In4PAs2Sb (P-42m) by PET-OMAD-S (machine-learned potential) => elastic constant C44 32.72 GPa, VRH Poisson's ratio 0.298, Vickers hardness H_V from an empirical formula 3.673 GPa, polycrystalline longitudinal sound velocity 3.939 km s⁻¹, transverse acoustic velocity v_T in polycrystalline form 2.112 km s⁻¹, θ_D^el 228.6 K
MgCd2S2Te (P3m1), under 6 GPa pressure by AM05 => volume per atom 24.7 Å³ per atom
Cd6SSeTe4 (P3m1) by PET-MAD-S 1.6 (machine-learned potential) => lowest ω_opt(Γ) (< 0 if imaginary) 10.99 1/cm, average lattice thermal conductivity at 300 K 2.734 W/mK, κ_L perpendicular to c at 300 K 2.809 W/mK, lattice thermal conductivity κ_L along c at 300 K 2.583 W/mK, direction-averaged lattice contribution to the thermal conductivity at 300 K with every element isotopically pure 2.763 W/mK
CdHg3Zn2Se6 (P3m1), at the lattice parameters of CdHg3Zn2S6 by DFT-HSE06 => calculated lowest direct bandgap 0.874 eV